In4PAsSb2 in P3m1, (11-20) surface, 6.6 Å film / r²SCAN+rVV10 / electron affinity: 4.2 eV
BaGaGeH(11-20) surface in P3m1, film thickness 10.8 Å / MGGAC / electron affinity: 3.0 eV
NaAg2Cl3(110) surface in I4/mmm, film thickness 11.0 Å / r²SCAN / electron affinity: 3.4 eV
CaFAt in P4/nmm, sheet, 2L / vdW-DF2 / electron affinity: 2.9 eV
AuRhO2 in P63/mmc, (10-10) surface, 10.6 Å film / r²SCAN / electron affinity: 4.8 eV
Cs2ThI6, (111) film, ~14 Å thick, indexed on the ordered crystal's axes, outermost I replaced by Br / GGA-PBEsol / electron affinity: 2.4 eV
sodium chromate (Na2CrO4) in I-42m, (100) surface, film thickness 13.8 Å / HSE / electron affinity: 3.5 eV
Ag2Zn2TeO6(010) surface in C2/m, film thickness 13.8 Å / HSE / electron affinity: 3.5 eV
1T-hafnium disulfide, sheet, 3L / MS2 / electron affinity: 5.2 eV
SrLaCuTe3 in P21/m, (010) surface, 4.4 Å film / WC / electron affinity: 3.0 eV
KLiTlSb(11-20) surface in R3m, film thickness 9.4 Å / rSCAN / electron affinity: 2.9 eV
Pb4SnSSe4(010) surface in C2/m, film thickness 4.3 Å / r²SCAN / electron affinity: 3.1 eV
MgHg4Se5(100) surface in I-4m2, film thickness 6.5 Å / BEEF-vdW / electron affinity: 4.8 eV
Pb5Se2Te3(100) surface in I4/mmm, film thickness 8.9 Å / HSE / electron affinity: 3.7 eV
MgGa2Te4 in R-3m, sheet, 1-layer-thick film / r²SCAN+D3(BJ) / electron affinity: 4.1 eV
CsAgTeCl6(11-20) surface in P312, film thickness 6.9 Å / GGA-PBEsol / electron affinity: 4.4 eV
InSnSe3, sheet / r²SCAN / electron affinity: 4.7 eV
NiAs-type barium oxide(10-10) surface, film thickness 13.0 Å / HISS / electron affinity: 0.6 eV [expt.: BaO (Fm-3m): electron affinity 1.3 eV]
CsRb4I5(11-20) surface in R-3m, film thickness 5.2 Å / HSE / electron affinity: 1.5 eV
Cd6SSe4Te in C2, (100) surface, 6.5 Å film / GGA-PBEsol / electron affinity: 4.1 eV
SrInBF6 in P1, sheet, 2L / r²SCAN+rVV10 (remark: doubtful) / electron affinity: 4.5 eV
SnPtS3Se in Cm, sheet, 3L / rVV10 (remark: doubtful) / electron affinity: 5.4 eV
indium sulfide (In2S3) in Imm2, (110) surface, film thickness 11.2 Å / r²SCAN / electron affinity: 4.6 eV
Na2TlPS4(100) surface in I-42m, film thickness 14.1 Å / GGA-PBEsol / electron affinity: 3.3 eV